r²SCAN predicts that La4Ni2GaGe4 (space group C2/m) has an occupation n_5d per La atom of 2.2, a centroid of the occupied La 5d PDOS (E_F = 0) of -2.25 eV, an occupation n_4f per La atom of 0.2, a centroid of the occupied La 4f PDOS (E_F = 0) of -1.50 eV, an occupation n_3d per Ni atom of 8.8 and a centroid of the occupied Ni 3d PDOS (E_F = 0) of -1.85 eV. r²SCAN + spin-orbit coupling predicts that AuIn5Se8 (space group P-42m) has a spin splitting ΔE_VB of 8 meV, a spin-splitting parameter α of the valence band of 0.14 eV Å, a conduction-band spin splitting of 3 meV and a conduction-band spin-splitting constant α of 0.36 eV Å. r²SCAN predicts that Hf4Ir3Cu (space group I4/mmm) has a density of states at the Fermi level of 0.54 per eV per atom. r²SCAN gives BaRhGa2 (space group Pmmn) a volume of 24 Å3/atom. r²SCAN gives UPtGa (space group P-62m) a maximum sphere-projected spin moment of 2.24 Bohr magnetons. HSE gives CsC2N5 (space group C2/c) a calculated direct gap E_g^dir of 5.59 eV and a calculated SOC-corrected band gap of 5.59 eV. HSE predicts that Ti2TeS6 (space group C2/m) has a calculated VBM–CBM gap of 0.7 eV. r²SCAN+rVV10 gives Sr3OTe2 (space group C2/c) a formation energy per atom of -2.3 eV atom⁻¹. r²SCAN+rVV10 predicts that C22H30FeO4 (space group P-1) has a formation energy per atom of -0.2 eV atom⁻¹. r²SCAN+rVV10 gives C13H9ClO2 (space group P-1) a formation energy per atom of -0.2 eV atom⁻¹. r²SCAN+rVV10 predicts that BaAu2SiSeS3 (space group P1) has a formation energy per atom of -0.9 eV atom⁻¹. r²SCAN gives Ni6CuZn (space group P-6m2) a μ_0M of 0.44 T and a spin polarisation P(E_F) of -48 %. r²SCAN predicts that Ba4SrRu3O12 (space group P6_3mc) has an electron density-of-states effective mass of 7.8 mₑ, a conduction band effective density of states N_c at 300 K of 5.5e+20 cm⁻³, an energy separation to the next conduction band of the same spin of 0.00 eV, an energy separation to the opposite-spin conduction band minimum of 0.06 eV, a m_h of 4.8 mₑ and a hole DOS mass m_dh of 3.3 mₑ. r²SCAN gives Ti3O3N2 (space group Cmc2_1) an effective mass of electrons of 1.60 mₑ. r²SCAN+rVV10 shifted to the HSE06 gap predicts that PbEu2I6 (space group R-3m) has a calculated absorption onset energy minus bandgap of 0.51 eV, a direct-transition absorption onset at α = 10 × 10⁴ cm⁻¹ of 5.22 eV, a direct contribution to the absorption coefficient at 589 nm of 0.00 per μm and a photovoltaic efficiency limit of a 0.5 μm film from direct optical transitions of 7.7 %. r²SCAN predicts that SrNi5P3 (space group Cmcm) has a density of states at the Fermi level of 0.49 per eV per atom. r²SCAN+rVV10 gives KNaPo (space group Pnma) a formation energy per atom of -1.1 eV atom⁻¹. r²SCAN gives In (space group R-3m) a dip position in the reflection spectrum of 660 nm and a dip reflectivity R_dip of 74 %. r²SCAN predicts that VPdSi (space group Pnma) has a formation energy per atom of -0.6 eV atom⁻¹. r²SCAN predicts that ScRu2Ga (space group Fm-3m) has an average Bader volume of Sc of 9.3 Å^3, an average Bader volume of Ru of 18.6 Å^3 and an average Bader volume of Ga of 12.7 Å^3. r²SCAN gives CaGdAgS3 (space group C2/m) a maximum sphere-projected spin moment of 6.96 Bohr magnetons. r²SCAN shifted to the HSE06 gap + spin-orbit coupling gives BaBi6O4(PO4)4 (space group P-1) a direct-transition absorption onset at α = 1 × 10⁴ cm⁻¹ of 4.43 eV, a calculated absorption onset energy minus bandgap of 0.07 eV, a direct-transition absorption onset at α = 10 × 10⁴ cm⁻¹ of 4.53 eV, a direct contribution to the absorption coefficient at 589 nm of 0.00 per μm and a photovoltaic efficiency limit of a 0.5 μm film from direct optical transitions of 0.0 %. r²SCAN gives Ca2Rh4PtB4 (space group Fmmm) a bare intraband plasma frequency ħω_p of 2.47 eV, an unscreened plasma energy (minimum over polarisation directions) of 2.08 eV, a localised surface plasmon Q factor (−ε_1/ε_2) for 633 nm light of 0.20, a solar-weighted absorptance of an optically thick sample of 47 %, a daylight transmittance of a 10 nm film of 28 % and a width of the hyperbolic region of 0.00 eV. r²SCAN+rVV10 shifted to the HSE06 gap gives CH2N5Rb (space group Pnma) a direct-transition absorption onset at α = 1 × 10⁴ cm⁻¹ of 5.59 eV, a calculated absorption onset energy minus bandgap of 0.05 eV, a direct-transition absorption onset at α = 10 × 10⁴ cm⁻¹ of 5.65 eV, a direct contribution to the absorption coefficient at 589 nm of 0.00 per μm and a photovoltaic efficiency limit of a 0.5 μm film from direct optical transitions of 0.0 %. r²SCAN+rVV10 predicts that Y6Bi5Te (space group C2/m) has a CIE L* of 70, a CIELAB a* of -1, a b* value of 1 and a chroma in the CIE L*a*b* colour space of 1. r²SCAN gives La2Pd4Sn3Ge (space group P-4m2) a CIE L* of 77, a CIELAB a* of -4, a b* value of 21 and a chroma in the CIE L*a*b* colour space of 21. r²SCAN predicts that La4Sn2As (space group I-42d) has a density of states at the Fermi level of 0.76 per eV per atom. r²SCAN+U predicts that KCuCo3O8 (space group C2/m) (remark: One compound that might be among its lowest competing phases, Cu5Co19O32 (structure by analogy, space group R3m, with 56 atoms in its primitive cell), went uncalculated, so the energy above the hull may be too low) has an energy above the convex hull of 68 meV per atom. r²SCAN predicts that TaPt12Al3 (space group P4/mmm) has an interband ε_2 at 0.5 eV of 29, an interband ε_2 at 0.75 eV of 26, an interband ε_2 at 1 eV of 25, an interband ε_2 at 1.25 eV of 27, an interband ε_2 at 1.5 eV of 31 and an interband ε_2 at 2 eV of 37. r²SCAN+U predicts that Li5CoCl8 (space group Cmmm) has a hole mass along the b-axis of 2.8 mₑ, a m*_h,∥c of 4.2 mₑ and a hole effective mass along the a axis of 4.4 mₑ. r²SCAN gives Mg4B6O12Se (space group I-43m) an electron density-of-states effective mass of 0.47 mₑ, a conduction band effective density of states N_c at 300 K of 8.2e+18 cm⁻³, an energy separation between the two lowest conduction bands of 2.31 eV, a m_h of 3.6 mₑ, a hole DOS mass m_dh of 6.7 mₑ and a 300 K effective density of valence-band states N_V of 4.4e+20 cm⁻³. r²SCAN predicts that kesterite-type Cu2CoSnSe4 has an average Bader volume of Cu of 15.2 Å^3, an average Bader volume of Co of 14.4 Å^3, an average Bader volume of Sn of 21.8 Å^3 and an average Bader volume of Se of 28.6 Å^3.